HSE06 predicts that interstitial C in monoclinic ZrO2 (P21/c) (charge +3, spin 1/2, about C1 symmetry, nucleus: Zr with 7 O at 2.02 to 2.37 Å, 4.56 Å from the atom with the most spin) (remark: this charge is never the stable one; the isotropic part is numerically unsure by about 3 MHz; the isotropic part lacks core polarization) has a ⁹¹Zr hyperfine interaction tensor eigenvalue closest to zero of -6.88 MHz, an intermediate-magnitude principal value of the ⁹¹Zr hyperfine tensor of -6.94 MHz and a ⁹¹Zr hyperfine interaction tensor eigenvalue of greatest magnitude of -9.72 MHz.
HSE06 predicts that N on O's site in HfZrO4 (Pc) (polar orthorhombic phase, Hf and Zr in alternate (001) planes, charge +2, spin 1/2, on the O site with 2 Hf and 1 Zr at a mean 2.11 Å, about C1 symmetry, nucleus: Zr with 7 O at 2.02 to 2.45 Å, 3.25 Å from the atom with the most spin) (remark: the isotropic part is numerically unsure by about 3 MHz; the isotropic part lacks core polarization) has a ⁹¹Zr hyperfine interaction tensor eigenvalue closest to zero of -11.0 MHz, an intermediate-magnitude principal value of the ⁹¹Zr hyperfine tensor of -11.2 MHz and a ⁹¹Zr hyperfine interaction tensor eigenvalue of greatest magnitude of -17.7 MHz.